Simulation summary

Q: What does r2SCAN give for Si replacing Al in β-cobalt aluminide (1-in-16 replacement)?
A: The density of electronic states g(E) within roughly 0.4 eV on either side of the Fermi level is 0.518 states/eV per atom.

Task: estimate the HSE06 result for Hf<sub>2</sub>Ti<sub>2</sub>BiSb in I4mm, No. 107.
Answer: density of electronic states g(E) within roughly 0.4 eV on either side of the Fermi level 0.487 states/eV per atom

Q: What does PBEsol give for Ta replacing Ti (site 2 of 2) in Ti<sub>4</sub>InC<sub>2</sub>P in P-6m2, No. 187 (1-in-16 replacement)?
A: The density of electronic states g(E) within roughly 0.4 eV on either side of the Fermi level is 0.459 states/eV per atom.

Task: estimate the PBEsol result for Pt substituting for Co (5-fold site) in La2RhCo3As4 in C222 (1 in 9).
Answer: density of electronic states g(E) within roughly 0.4 eV on either side of the Fermi level 0.610 states/eV per atom, spin polarization near the Fermi level 3.99 %, total spin magnetic moment of the cell 2.572 μB and largest local spin magnetic moment μ<sub>spin</sub> 0.806 μB

Q: What does r²SCAN+SOC give for a neutral Mo-on-Ir antisite defect in ZrTiMoIr in F-43m, No. 216 (calculated in a cell of 32 atoms)?
A: The density of electronic states g(E) within roughly 0.4 eV on either side of the Fermi level is 0.749 states/eV per atom.

Q: What does PBEsol give for a neutral W-on-Pt antisite defect (site 2 of 2) in WPt<sub>3</sub> in Pmmn, No. 59 (calculated in a cell of 32 atoms)?
A: The density of electronic states g(E) within roughly 0.4 eV on either side of the Fermi level is 0.645 states/eV per atom.

Task: estimate the r2SCAN result for Pt replacing Al in CsCl-type IrAl (1-in-16 replacement).
Answer: density of electronic states g(E) within roughly 0.4 eV on either side of the Fermi level 0.240 states/eV per atom

Task: estimate the r2SCAN result for neutral B in an interstitial position in Mg<sub>14</sub>NiSn in P-6m2, No. 187 (calculated in a cell of 32 atoms).
Answer: density of electronic states g(E) within roughly 0.4 eV on either side of the Fermi level 0.363 states/eV per atom

Q: What does r²SCAN+D3(BJ) give for a neutral Ta-on-Hf antisite in HfTaSSe3 in P3m1 (24-atom cell)?
A: The density of electronic states g(E) within roughly 0.4 eV on either side of the Fermi level is 0.419 states/eV per atom.

Task: estimate the LDA result for ordered Ta₃WSe₀.₅S₀.₅Te₇ in Pm, #6 (remark: doubtful: the cells may differ in a second way, such as a distortion that only some of them made, so their differences needn't come from the stated change).
Answer: density of electronic states g(E) within roughly 0.4 eV on either side of the Fermi level 0.586 states/eV per atom

Q: What does HSE06 give for a neutral vacant N site (site 1 of 4) in Ta<sub>3</sub>W<sub>3</sub>C<sub>2</sub>N<sub>4</sub> in P3m1, No. 156 (calculated in a cell of 48 atoms)?
A: The density of electronic states g(E) within roughly 0.4 eV on either side of the Fermi level is 0.176 states/eV per atom.

Q: What does AM05 give for Mn replacing Co (site 2 of 3) in FeCo<sub>5</sub>Pt<sub>6</sub> in P4/mmm, No. 123 (20% Mn doping)?
A: The density of electronic states g(E) within roughly 0.4 eV on either side of the Fermi level is 1.090 states/eV per atom, the spin polarization near the Fermi level is -47.33 %, the total spin magnetic moment of the cell is 16.49 μB and the largest local spin magnetic moment μ<sub>spin</sub> is 3.467 μB.

Q: What does r2SCAN give for a neutral Zn vacancy (site 3 of 4) in AgCu4Zn8 in C2/m (26-atom cell)?
A: The density of electronic states g(E) within roughly 0.4 eV on either side of the Fermi level is 0.262 states/eV per atom.

Task: estimate the PBEsol result for Cl replacing Te (site 2 of 3) in a sheet of Ta<sub>2</sub>Te<sub>3</sub> (1-in-18 replacement).
Answer: density of electronic states g(E) within roughly 0.4 eV on either side of the Fermi level 0.438 states/eV per atom

Q: What does LDA give for a neutral Ca-on-Cu antisite defect (site 1 of 3) in Ca<sub>2</sub>Cu<sub>4</sub>GaSi<sub>3</sub> in P-4m2, No. 115 (calculated in a cell of 30 atoms)?
A: The density of electronic states g(E) within roughly 0.4 eV on either side of the Fermi level is 0.392 states/eV per atom.

Q: What does LAK give for a neutral Nb-on-W antisite defect in TiNbWN<sub>3</sub> in P3m1, No. 156 (calculated in a cell of 24 atoms)?
A: The density of electronic states g(E) within roughly 0.4 eV on either side of the Fermi level is 0.297 states/eV per atom.